DFT results

## Mo3Al [Pm-3n], Pt on Mo's site
PBEsol on r2SCAN geometries results
remark: not checked against measurements
Pt impurity formation energy, referenced to bulk Pt and bulk Mo: 0.34 eV

## Nb$_4$N$_3$ [I4/mmm], Mg on the Nb site ($\mathrm{Mg_{Nb}}$), the lowest of the inequivalent sites
r2SCAN results
remark: not checked against measurements
Mg impurity formation energy, referenced to bulk Mg and bulk Nb: 0.19 eV

## amorphous Si$_{44}$O$_{66}$ cell representing SiOₓ at x = 1.5, one Ar atom, at one cell's lowest site, centred 3.36 Å from the nearest atom of the undisturbed glass, closest contact Ar to O 3.38 Å
r2SCAN on r2SCAN+rVV10 geometries results
remark: not checked against measurements; the glass is a bond-switching model
ΔE$_{sol}$ (free gas → dissolved state, negative if exothermic): -0.11 eV

## IrSi [Pnma], Co on the Ir site ($\mathrm{Co_{Ir}}$)
RPBE on r2SCAN geometries results
remark: not checked against measurements
Co impurity formation energy, referenced to bulk Co and bulk Ir: 0.42 eV

## an extra Mo atom in amorphous TiSi2O6, charge +1, Fermi level at mid-gap, mean over cells' lowest sites
DD-PBE0 on r2SCAN geometries results
remark: not checked against measurements; a learned potential made the glass
incorporation energy relative to an isolated Mo atom: -3.87 eV

## Ni$_2$Al$_3$ [P$\bar{3}$m1], Y on the Al site ($\mathrm{Y_{Al}}$), the lowest of the inequivalent sites, rich limits set by the pure elements or spontaneous vacancies, ignoring other compounds
PBEsol on r2SCAN geometries results
remark: not checked against measurements
solution energy of Y under Ni-rich conditions, relative to bulk Y: 0.61 eV
solution energy of Y under Al-rich conditions, relative to bulk Y: 1.65 eV

## Ta4N5 [I4/m], In on N's site, the lowest of the inequivalent sites
PBEsol on r2SCAN geometries results
remark: not checked against measurements
E$_{sol}$(In) vs. bulk In and N$_2$: 6.09 eV

## TaSi$_2$ [P6$_2$22], Fe on the Ta site ($\mathrm{Fe_{Ta}}$)
PBEsol on r2SCAN geometries results
remark: not checked against measurements
Fe impurity formation energy, referenced to bulk Fe and bulk Ta: 1.60 eV

## interstitially incorporated Ni in amorphous Hf$_2$Si$_2$O$_5$N$_2$, charge +2, Fermi level at mid-gap, mean over cells' lowest sites
PBEsol on r2SCAN geometries results
remark: not checked against measurements; a learned potential made the glass
dissolution energy relative to bulk Ni: 2.18 eV
incorporation energy relative to an isolated Ni atom: -3.28 eV

## IrO$_2$ [P4$_2$/mnm], Be on the O site ($\mathrm{Be_{O}}$)
optB86b-vdW on r2SCAN geometries results
remark: not checked against measurements
E$_{sol}$(Be) vs. bulk Be and O$_2$: 1.95 eV

## ZrN [Fm-3m], Sb on Zr's site, rich limits set by the pure elements or spontaneous vacancies, ignoring other compounds
optB86b-vdW on r2SCAN geometries results
remark: not checked against measurements
solution energy of Sb under Zr-rich conditions, relative to bulk Sb: 6.55 eV
solution energy of Sb under N-rich conditions, relative to bulk Sb: 3.74 eV

## a-As$_2$Se$_3$, one CO molecule, at one cell's lowest site, centred 3.2 Å from the nearest atom of the undisturbed glass, closest contact O to As 3.23 Å
PBE0-D3(BJ) on r2SCAN+rVV10 geometries results
remark: not checked against measurements; a learned potential made the glass
ΔE$_{sol}$ (free gas → dissolved state, negative if exothermic): -0.28 eV